First-principles data

## In2BSb3 in I-4m2
LDA results
DOS within ~0.4 eV of E_F: 0.155 states/eV per atom

## Ge1 P1 in R3m, two-dimensional (2D) nanosheet, 4 ML
BEEF-vdW results
remark: doubtful
ionization potential: 5.09 eV

## lithium aluminum gallium selenide Li2AlGaSe4 in P-42m
HSE12 results
calculated bandgap: 2.91 eV

## tau-MnAl in P4/mmm, As replacing Al (As_Al), 1/16 substitution
PBEsol results
remark: doubtful
total spin moment m_s of the cell: 35.53 μB

## O4 S3 Se1 Te4 in Cm
rev-vdW-DF2 results
remark: doubtful: it relaxed to a cell whose proportions differ from the given one's by over 8%
enthalpy of mixing ΔH_mix from the P21/m end members TeOSe and TeOS: 1.455 meV per atom

## vanadium molybdenum niobium sulfide VMoNbS6, two-dimensional (2D) nanosheet
r2SCAN results
cell length a: 3.242 angstrom
b lattice parameter: 16.81 angstrom
thickness between the outermost atoms: 3.139 angstrom

## α-SrSiO3 in C2/c, K substituting for Sr (site 2 of 2), 1 in 6
PBEsol results
total spin moment m_s of the cell: 1 μB
maximum local spin moment: 0.083 μB

## TiPdAu2 in Pmmn, (100) surface, 7.0 Å film
EAM (force field) results
surface energy: 1.12 J/m^2

## HfZr2TiN2 in Amm2, C substituting for N (next to 2 Hf, 2 Ti and 2 Zr), 1 in 8
r2SCAN results
ΔE_sub: 1.82 eV

## Cd3 Se4 Te1 Zn2 in Cm
B1WC results
calculated widest band gap in the vicinity of the Fermi level: 0.714 eV
calculated gap between the highest occupied and lowest unoccupied levels: 0.714 eV

## Ca-Mg-In compound Ca4MgIn3 in R-3m, Ge replacing In (Ge_In) (14-fold site), 1/12 substitution
r2SCAN results
cell length a: 5.426 angstrom
c-axis length: 26.66 angstrom
⟨d⟩ from the doped site to its 14 NNs: 3.538 angstrom
atomic volume change ΔΩ/Ω_0: -1.419 %

## V2S in P4/nmm, sheet, 3 layers
HSE06+D3(BJ) results
DOS within ~0.2 eV of E_F: 0.514 states/eV per atom